Task: estimate the PBE+D3(BJ) result for neutral Vac_Nb in NbS2Cl2 (C2/m) (periodic cell with 30 atoms).
Answer: mean outward displacement of first-shell atoms from the defect site -0.011 Å and largest host-atom relaxation distance 0.386 Å

Task: estimate the DFT-PBEsol result for neutral Vac_Nb in TaNb2CN2 (Immm) (periodic cell with 30 atoms).
Answer: mean outward displacement of first-shell atoms from the defect site 0.006 Å and largest host-atom relaxation distance 0.120 Å

Task: estimate the DFT-PBE result for neutral Vac_O (site 3 of 3) in TiSi2O6 (C2) (periodic cell with 36 atoms).
Answer: mean outward displacement of first-shell atoms from the defect site -0.284 Å and largest host-atom relaxation distance 0.374 Å

Task: estimate the DFT-PBEsol result for neutral Va_Ta in VTaNbC3 (P-1) (periodic cell with 24 atoms).
Answer: mean outward displacement of first-shell atoms from the defect site 0.016 Å and largest host-atom relaxation distance 0.095 Å

Q: What does DFT (r2SCAN) give for neutral Vac_Ti (next to 4 C and 2 N) in Ti3CN2 (I4/mmm) (periodic cell with 30 atoms)?
A: The mean outward displacement of first-shell atoms from the defect site is 0.053 Å and the largest host-atom relaxation distance is 0.100 Å.

Q: What does rev-vdW-DF2 give for neutral Vac_Se (site 3 of 4) in WMoSe2Te2 (P3m1) (periodic cell with 36 atoms)?
A: The mean outward displacement of first-shell atoms from the defect site is 0.069 Å and the largest host-atom relaxation distance is 0.144 Å.

Task: estimate the DFT-PBE result for neutral Vac_Sn (site 2 of 2) in MgCdSn2O6 (R3) (periodic cell with 40 atoms).
Answer: mean outward displacement of first-shell atoms from the defect site 0.279 Å and largest host-atom relaxation distance 0.459 Å

Q: What does DFT-PBEsol give for neutral N_Ga in ordered In0.5Ga0.5N (P3m1) (periodic cell with 36 atoms)?
A: The mean outward displacement of first-shell atoms from the defect site is 0.108 Å and the largest host-atom relaxation distance is 0.321 Å.

Q: What does DFT (r2SCAN) give for neutral Vac_O (site 2 of 6) in Hf3Zr3N4O6 (Cm) (periodic cell with 32 atoms)?
A: The mean outward displacement of first-shell atoms from the defect site is 0.011 Å and the largest host-atom relaxation distance is 0.070 Å.

Task: estimate the DFT-PBEsol result for neutral Al_Ga (site 1 of 2) in InGa2AlSb4 (Pmm2) (-2.25% biaxial strain in the (100) plane ({100} in the parent tetragonal cell), 32-atom supercell).
Answer: mean outward displacement of first-shell atoms from the defect site 0.015 Å and largest host-atom relaxation distance 0.016 Å

Task: estimate the DFT-PBEsol result for neutral Vac_Si (site 3 of 3) in ordered Ni2Ge0.25Si0.75 (Pm) (periodic cell with 24 atoms).
Answer: mean outward displacement of first-shell atoms from the defect site -0.037 Å and largest host-atom relaxation distance 0.500 Å

Task: estimate the DFT-PBEsol result for neutral Vac_Hg in CdHgZn2S4 (R3m) (periodic cell with 32 atoms).
Answer: mean outward displacement of first-shell atoms from the defect site -0.224 Å and largest host-atom relaxation distance 0.259 Å

Q: What does DFT-PBEsol give for neutral Vac_Ti in orthorhombic barium titanate (periodic cell with 30 atoms)?
A: The mean outward displacement of first-shell atoms from the defect site is 0.195 Å and the largest host-atom relaxation distance is 0.304 Å.

Task: estimate the DFT-PBE result for neutral Vac_P in In3PAs2 (P3m1) (periodic cell with 24 atoms).
Answer: mean outward displacement of first-shell atoms from the defect site -0.160 Å and largest host-atom relaxation distance 0.635 Å

Task: estimate the DFT-PBEsol result for neutral As_Cd in ordered CdAs0.5P1.5 (C2) (periodic cell with 24 atoms).
Answer: mean outward displacement of first-shell atoms from the defect site -0.010 Å and largest host-atom relaxation distance 0.234 Å

Task: estimate the DFT-PBE result for neutral Vac_Ba in cubic double perovskite barium magnesium tungstate (periodic cell with 30 atoms).
Answer: mean outward displacement of first-shell atoms from the defect site 0.039 Å and largest host-atom relaxation distance 0.097 Å

Task: estimate the DFT (r2SCAN) result for neutral Hf_Zr in HfZrMo2Si2 (Pmc21) (periodic cell with 24 atoms).
Answer: mean outward displacement of first-shell atoms from the defect site -0.008 Å and largest host-atom relaxation distance 0.010 Å

Task: estimate the DFT-PBE result for a neutral Sb vacancy in rhombohedral Sb (R-3m) (32-atom cell).
Answer: mean outward displacement of first-shell atoms from the defect site -0.117 Å and largest host-atom relaxation distance 0.151 Å

Q: What does DFT-PBEsol give for neutral Cu_Rh in CuRh2Se4 (I41/amd) (periodic cell with 28 atoms)?
A: The mean outward displacement of first-shell atoms from the defect site is 0.018 Å and the largest host-atom relaxation distance is 0.092 Å.

Task: estimate the DFT-PBEsol result for neutral Vac_In (site 3 of 3) in In6P3As2Sb (P-4m2) (periodic cell with 24 atoms).
Answer: mean outward displacement of first-shell atoms from the defect site -0.293 Å and largest host-atom relaxation distance 0.337 Å

Task: estimate the r2SCAN+rVV10 result for neutral Mo_Nb in NbMoSe3Te (P3m1) (periodic cell with 24 atoms).
Answer: mean outward displacement of first-shell atoms from the defect site -0.047 Å and largest host-atom relaxation distance 0.106 Å

Task: estimate the DFT-PBE result for a neutral C vacancy (next to 6 Ta) in Ta2NbC3 (P-3m1) (24-atom cell).
Answer: mean outward displacement of first-shell atoms from the defect site 0.029 Å and largest host-atom relaxation distance 0.036 Å

Q: What does DFT-PBEsol give for a neutral Ge vacancy (site 4 of 7) in Sn5Ge11 (Pmm2) (32-atom cell)?
A: The mean outward displacement of first-shell atoms from the defect site is -0.478 Å and the largest host-atom relaxation distance is 0.720 Å.

Q: What does DFT-PBEsol give for neutral Vac_Sn in ordered Sn0.2Si0.8C (P3m1) (periodic cell with 40 atoms)?
A: The mean outward displacement of first-shell atoms from the defect site is -0.033 Å and the largest host-atom relaxation distance is 0.167 Å.